Computed values

When NiMg$_4$ (space group I4/m, #87) (compare: mixture) is calculated with RPBE against the same mixture relaxed again, the E$_{RPBE}$(compound) − E$_{RPBE}$(competing-phase mixture) is 26 meV per atom. We ran RPBE against the same mixture relaxed again on ScZr6N8 (space group Fm-3m) (compare: mixture) and found that its E$_{RPBE}$(compound) − E$_{RPBE}$(competing-phase mixture) is 25 meV per atom. When LaBaO (space group P4/nmm, #129) (compare: mixture) is calculated with RPBE against the same mixture relaxed again, the E$_{RPBE}$(compound) − E$_{RPBE}$(competing-phase mixture) is 29 meV per atom. We ran RPBE against the same mixture relaxed again on TiBi$_2$O$_5$ (space group Cmc2$_1$, #36) (compare: mixture) and found that its E$_{RPBE}$(compound) − E$_{RPBE}$(competing-phase mixture) is -50 meV per atom. We ran RPBE against the same mixture relaxed again on PtSbTe (space group P213) (compare: mixture) and found that its E$_{RPBE}$(compound) − E$_{RPBE}$(competing-phase mixture) is 53 meV per atom. When Rb2Mn3Te4 (space group Ibam) (compare: mixture) is calculated with RPBE against the same mixture relaxed again, the E$_{RPBE}$(compound) − E$_{RPBE}$(competing-phase mixture) is -20 meV per atom. When Hf4PdC3 (space group R-3m) (compare: mixture) is calculated with RPBE against the same mixture relaxed again, the E$_{RPBE}$(compound) − E$_{RPBE}$(competing-phase mixture) is 48 meV per atom.